DFT-r2SCAN gives crystalline AgW on amorphous ZrO2 with 7 O/nm² between them (remark: a learned potential made the glass; this method failed its lab check) an eWF of 4.608 eV. r2SCAN+rVV10 gives Pd(111) on Si2N2O(010) (sinoite structure) (remark: this method failed its lab check) an ideal work of separation (W_sep) of 2.10 J m⁻², an adhesion work (no more than twice the surface energy of the metal) of 2.10 J m⁻² and a θc of 84 deg. DFT-r2SCAN gives the crystalline V₃AlN₄–a-HfO₂ interface (remark: a learned potential made the glass; this method failed its lab check) an eWF of 4.022 eV. DFT-r2SCAN gives a Zr₂Ga/GaN(0001) Schottky junction an interfacial energy of -1.06 J m⁻². DFT-r2SCAN predicts that NbSi2 on diamond(001) has an interfacial energy of 4.36 J m⁻². r2SCAN with HSE06 band edges predicts that a TiB₂/GaN(0001) Schottky junction (remark: this method failed its lab check) has an electron injection barrier of -0.87 eV and a hole injection barrier of 4.02 eV. r2SCAN+rVV10 gives cubic Fe(100) covered by monoclinic Al₂O₃(100) (remark: this method missed its lab check) an out-of-plane ε∞ of the film of 3.02. DFT-r2SCAN predicts that crystalline MoAlC2 on amorphous HfO2 with 2 O/nm² between them (remark: a learned potential made the glass) has a vacuum work function of the separated metal slab of 4.902 eV and a rigid work of separation of 3.184 J m⁻². r2SCAN+rVV10 predicts that tetragonal InGaP₂(100) [zincblende (110)] covered by hexagonal NbSe₂(0001) has a shortest interatomic distance across the interface of 2.72 Å and an interface dipole (ID) of 0.77 eV. DFT-r2SCAN predicts that the Ba₃Cu–a-Al₂O₃ interface (remark: a learned potential made the glass; this method failed a lab check: effective work function on HfO₂) has an eWF of 3.104 eV. DFT-r2SCAN gives NiSi2 on O-terminated diamond(110) an interfacial energy of -2.93 J m⁻². r2SCAN+rVV10 with HSE06 band edges gives a cubic CsBr(110)/orthorhombic AlInN₂(100) [wurtzite (11-20)] heterostructure an Ev(film) - Ev(substrate) of -1.14 eV and an Ec(film) - Ec(substrate) of 1.91 eV. HSE06 + spin-orbit coupling gives the ZnTe0.9375S0.0625/Mg0.875Cd0.125Se interface on a (001) ZnTe0.9375S0.0625 substrate an Ec(second layer) - Ec(first layer) of -0.366 eV, an Ev(first layer) - Ev(second layer) of 1.500 eV, a computed Eg(first layer) of 1.942 eV and a computed Eg(second layer) of 3.076 eV. r2SCAN+rVV10 predicts that Pmmn Cu3Al(001) on Pna21 LiB3O5(210) has a shortest interatomic distance across the interface of 1.83 Å and an interface dipole (ID) of 0.88 eV. r2SCAN with hybrid band edges predicts that an a-Ga₀.₇Hf₀.₃O₁.₂N₀.₃/GaN gate stack (remark: a learned potential made the glass) has a ΔEv (barrier for holes from the semiconductor into the insulator) of 0.527 eV. r2SCAN+rVV10 gives rock-salt NdN(100) covered by L-Mg₂NF(001) a separation work of 0.78 J m⁻², a shortest interatomic distance across the interface of 2.27 Å and an interface dipole (ID) of -0.20 eV. r2SCAN+rVV10 gives Cmc21 WP2(010) on R-3m Ti8C5(01-15) a separation work of 3.00 J m⁻², a shortest interatomic distance across the interface of 2.39 Å and a Φ(film) − Φ(substrate) of 1.19 eV. r2SCAN+rVV10 gives a Pt(111) coating on AlF₃(112̄0) a film–substrate separation of 2.79 Å. r2SCAN with HSE06 band edges gives a TaSi₂/Si(110) Schottky junction, with Sc segregated at the interface (remark: this method failed its lab check) an electron injection barrier of 0.34 eV and a hole injection barrier of 0.78 eV. r2SCAN+rVV10 predicts that Os(0001) on WO3(010) (monoclinic tungsten trioxide structure) has a film–substrate separation of 1.94 Å. DFT-r2SCAN gives Te impurity on the Si site at the interface between C54-phase TiSi₂(111) and Si(001) (1.12×10¹⁴ per cm²) (remark: an idealized interface; this method failed its lab check) a relative energy E_rel on an interior Si lattice site (main interface site taken as zero) of 1.95 eV, a substitutional impurity energy in the seventh atomic plane of silicon, referenced to the principal interface site of 1.85 eV, an energy change on moving the impurity from the main interface site to a substitutional site in the third atomic layer of Si of 0.45 eV, a substitutional impurity energy in the second atomic plane of silicon, referenced to the principal interface site of 0.35 eV, a ΔE vs. main interface site (Si site, atomic layer 1 of Si) of 0.00 eV and a substitutional impurity energy on the Si site in the second atomic layer of C54-TiSi₂, relative to the main interface site of 0.25 eV. r2SCAN+rVV10 gives hexagonal Co(101̄1) covered by tetragonal Zr₃GeO₈(103) (remark: this method missed its lab check) an out-of-plane static dielectric constant of the film of 22.5. r2SCAN+rVV10 with HSE06 band edges predicts that a cubic Rb₂S(110)/cubic CuBr(110) heterostructure has an Ev(film) - Ev(substrate) of -1.19 eV and an Ec(film) - Ec(substrate) of -0.42 eV. r2SCAN+rVV10 predicts that chalcopyrite CuInTe₂(110) covered by A15 Nb₃Te(110) has a shortest interatomic distance across the interface of 2.68 Å and an interface dipole (ID) of -0.98 eV.